HfC in Fm-3m, Re migration by the vacancy mechanism, on Hf's site, paired with a vacancy of Hf | r²SCAN | Bader charge of Re (in the lowest state) 1.12 e | magnetic moment of Re (in the lowest state) 0 μB | relaxation volume (in the lowest state) -3.6 Å³ | shortest Re-C distance (in the lowest state) 1.95 Å
gas-phase dissociative ionization e⁻ + Ti(CH2tBu)Cl3 → Ti(CH2tBu)Cl2 + Cl⁺ + 2 e⁻ | B2GP-PLYP-D3(BJ)//ωB97X-D3(BJ) (remark: not checked against measurements) | thermochemical threshold energy at 0 K 17.27 eV
first transition state in the aqueous cleavage of the Si-H bond of SiH-H on an edge of a ten-atom cage cut from silicon and capped with H, as on a (100) face (a cluster model of silicon) by HF2⁻ with NH4⁺, 3 further explicit waters, etchant at 1 mol/L, its parts already together, associative path; at this point: Si-F forms and 2 H transfers | ωB97M-V/SMD//B3LYP-D4 | Si-H Wiberg bond order (bond to the leaving group) 0.94 | intrinsic atomic orbital charge on the central Si 0.43 e | intrinsic atomic orbital charge on the leaving H -0.13 e | Si-F Wiberg bond order (forming bond) 0.17
alpha-Al2O3, Mo interstitial defect, total magnetization (μB): 1 for q = +1, 0 for q = 0 | DD-r2SCAN | mass-weighted displacement ΔQ between the charge states (+1/0) 1.00 amu^½ Å | largest displacement of an atom between the charge states (+1/0) 0.07 Å
β-Si3N4(0001) with 6.0 NH2 and 6.0 NH per nm², band of the N-H stretch of hydrogen-bonded NH bonded to two Si (one mode per cell) at the reacting site after the step Ru(chd)(CO)3 → Ru(chd)(CO)2* + CO (chd = 1,3-cyclohexadiene), 1.5 nm² cell | rev-vdW-DF2 (remark: not checked against measurements; the product may have lower forms) | infrared intensity (per cell, field normal to the surface) 8.4 km/mol
cluster of 5 Au atoms on α-cristobalite SiO2(101) terminated by 2.4 OSi(CH3)3 and 2.4 OH groups per square nanometer, no reaction with the surface | r2SCAN+rVV10 (remark: this method missed its lab check; may include a change of the surface itself; an atom lies within the surface; the flat form isn't level) | energy of the heaped or upright form less the flat-lying form 0.02 eV
F interstitial at the coincidence-lattice interface between Si-terminated CoSi2(111) and Ti(0001), one impurity atom per 0.86 nm², near-coincidence match of 7:12 surface cells, in-plane rotation 10.9°, misfit accommodated by straining the titanium -2.2% and -2.2% | RPBE (remark: not checked against measurements; an idealized interface, with no sites tried inside the Ti; the partner has distorted; it has slipped into the other material's first layer; the interface was relaxed in a higher electronic state) | segregation energy from its most stable form, which pushes one Co off its site into an interstice, in bulk CoSi2 (negative if bound) (most stable site) -2.87 eV
aqueous cleavage of the Si-B bond of SiH2(OH)-BH3⁻ (a cluster model of boron-doped silicon) by water (helped by H3PO4), direct mechanism with no adduct intermediate, 3 additional explicit waters, etchant concentration 1 mol/L | ωB97M-V/C-PCM//B3LYP-D4 (remark: this method missed its lab check; the change with temperature is unreliable) | log10 of the Eyring rate per bond in s⁻¹ (80 °C, 1 mol/L of etchant) 0.6 | log10 of the Eyring rate per bond in s⁻¹ (160 °C, 1 mol/L of etchant) 1.1
TiSi2 in Cmcm, S migration by the interstitial mechanism, on the way S takes a site of Si and pushes that atom out, in the fastest direction, along [001], under 1 bar each of H2S and H2, as if the solution stayed dilute and no compound formed | PBEsol + harmonic transition-state theory on rescaled r2SCAN geometries and vibrations (remark: not checked against measurements; an unconverged hop may be higher) | log10 of the permeability in atoms/(m s) (100 °C) -56.8 | log10 of the permeability in atoms/(m s) (400 °C) -22.7 | log10 of the permeability in atoms/(m s) (800 °C) -6.7
single W adatom on the Cu(100) surface whose outermost layer is one-quarter Ag | PBEsol (remark: the same calculation in r2SCAN+rVV10 missed its lab check on metal adatoms; the adatom is metastable, as it's lower once it enters or rearranges the surface; the added element's arrangement is assumed) | adsorption energy from the free atom (negative if bound) -3.835 eV
amorphous In-Ga-Zn oxide (In:Ga:Zn = 1:4:1), O atom (bonded to 2 Ga and 1 Zn; to 2 Ga and 2 Zn without the defect; 2.93 Å from the defect) at an O vacancy holding two H (charge 0; as two H on metals; the missing O was bonded to 1 In, 1 Ga and 1 Zn; nearest metals Zn at 2.1 Å, Ga at 2.2 Å, In at 2.6 Å, Ga at 2.8 Å and Zn at 3.1 Å) | LAK on r2SCAN geometries (remark: such values missed their lab check; a learned potential made the glass) | quadrupole coupling C_Q of ¹⁷O 4.52 MHz
pristine MgO (100) facet, N atom (bonded to 2 C and Si, and to Mg of the surface; one of 2 alike) of intact adsorbed SiMe2(NMe2)2, adsorption density 0.71 nm⁻² | HSE06 ΔSCF on r2SCAN+rVV10 geometries (remark: its lab check passed, but had no case like this) | core-level N 1s binding energy (from the vacuum level of the adsorbate-free surface, calibrated to one measured line) 404.03 eV
a-InGaO (In:Ga = 1:2), Ga atom (bonded to 5 O; 3.73 Å from the defect) at interstitial H (charge -1; as a hydroxyl; nearest metals Ga at 2.4 Å, In at 2.6 Å, Ga at 2.7 Å, Ga at 2.8 Å and Ga at 3.1 Å) | r²SCAN (remark: not checked against measurements; a learned potential made the glass; metals trap two of the electrons, and in HSE06 such forms are almost never as stable as charge +1; includes a lasting rearrangement of the glass; without the cell's charged background, about 0.2 eV higher per unit of positive charge; with the core hole its sign may differ) | initial-state Ga 1s binding-energy shift (relative to its element's mean in the defect-free film) -0.18 eV | initial-state Ga 1s binding-energy shift (relative to the same atom without the defect) 0.08 eV
AlSb in F-43m, #216, Mg_Al at the Al core of the 30° Shockley partial dislocation, Burgers vector 1/6⟨112⟩, line along ⟨110⟩, glide plane (111), core structure: glide set, with its core atoms paired along the line, one defect per 17.5 Å of line | HSE06 on r2SCAN geometries (remark: the same calculation in r2SCAN missed its lab check in Si; includes the potential of a charged line, which depends on the cell) | binding energy to the dislocation (positive if they attract, Fermi level 0.28 eV above the valence band) 0.92 eV | binding energy to the dislocation (positive if they attract, Fermi level 1.35 eV above the valence band) 0.15 eV
AuAl2 in Fm-3m, #225, Ar_i diffusion, migration through the Al site with Ar kicking out its occupant, at the energy maximum of the 3D diffusion pathway, Ar adjacent to 2 Au and 4 Al, off-lattice host Al | r²SCAN (remark: rough, from a coarse k-mesh) | relaxation volume 25.0 Å³
SiC in P63mc, #186, substitutional Cl on the C site at the C-core vacancy-type Frank partial, 4H polytype, b = 1/4[0001], u = ⟨11-20⟩, stacking-fault plane (0001), lowest-energy core model found, linear defect density 1 per 12.3 Å | HSE06 on r2SCAN geometries (remark: not checked against measurements) | transition level above the bulk valence band (0/-1, in the bulk) 2.86 eV
rutile GeO2 in P42/mnm, #136, Cd replacing Ge, charge 0, spin 1, about D2h symmetry, nucleus: O with 3 Ge at 1.87 to 1.91 Å, 4.44 Å from the atom with the most spin, mean of 8 alike | PBEsol on HSE06 geometries (remark: not a gapped ground state in this method) | isotropic ¹⁷O hyperfine coupling a -1.05 MHz | axial ¹⁷O hyperfine coupling b (A∥ = a + 2b) -2.35 MHz | quadrupole coupling eQVzz/h of ¹⁷O 7.46 MHz | net spin on the atom (in its Voronoi cell) 0.028 electrons
TaN in P-6m2, #187, I at a vacancy trap on the Ta sublattice, I coordinated by 6 N and 8 Ta, vacancy formation energy included, I from HI releasing H2, removed Ta referenced to elemental Ta | r²SCAN (remark: not checked against measurements) | solution energy (without zero-point energy) 9.37 eV | solution energy (with zero-point energy) 9.39 eV
reaction Cu(CF3C(O)CC(CF3)O)(hfac)* → Cu(hfac)* + CF3C(O)CC(CF3)O* on Al/Cu-terminated θ-CuAl2(101), hfac: hexafluoroacetylacetonate | harmonic transition-state theory on r2SCAN+rVV10//rev-vdW-DF2 (remark: the same calculation in rev-vdW-DF2 missed its lab check on barriers; the surface itself rearranges) | log10 of the forward rate constant in s⁻¹ (200 °C) 9.3 | log10 of the forward rate constant in s⁻¹ (300 °C) 9.9 | log10 of the forward rate constant in s⁻¹ (400 °C) 10.3
gaseous Fe(CO)2(NO)2, name: dicarbonyldinitrosyliron | binary-encounter-Bethe (BEB) theory on Hartree-Fock orbitals with an ωB97M-V threshold (remark: not checked against measurements; its ionization threshold is unsure; spin-contaminated) | peak total electron-impact ionization cross section 12.6 Å²
interstitial P at the Σ3 (111)[1-10] symmetric tilt grain boundary in bcc W, one P atom per 0.17 nm² of boundary, pulled along its normal at 0 K with the lateral lattice held, 30-site bicrystal 4.5 Å across at its narrowest with boundaries 14 Å apart | r²SCAN (remark: not checked against measurements; less sure, as a step didn't converge; the boundary with P gave way in part first, so it may depend much on the loading steps) | change in the ideal tensile strength from the clean boundary's -34.1 %
zinc-blende GaP in F-43m, #216, Ga vacancy neighboring O replacing P, charge -1, spin 1/2, about C1 symmetry, nucleus: P with 4 Ga at 2.36 to 2.41 Å, 7.44 Å from the atom with the most spin | HSE06 (remark: the isotropic part lacks core polarization) | isotropic ³¹P hyperfine coupling a 29.6 MHz | axial ³¹P hyperfine coupling b (A∥ = a + 2b) 12.7 MHz
Mo in Im-3m, #229, Mg impurity on the (110) surface, (5 4 -1) vicinal slab, no reconstruction, steps ∥ [1-11], terraces 11.5 Å across, 1 Mg/8.1 Å of step, Mg-for-Mo substitution in the surface layer at the step foot | PBEsol | height above the unrelaxed step edge -1.98 Å | offset from the unrelaxed step edge towards the lower terrace 1.44 Å | shortest Mg-Mo distance 2.77 Å
lone Co adatom on 1.5% biaxially compressed Rh(111) | PBEsol (remark: the same calculation in r2SCAN+rVV10 missed its lab check on metal adatoms) | adsorption energy from the free atom (negative if bound) -4.318 eV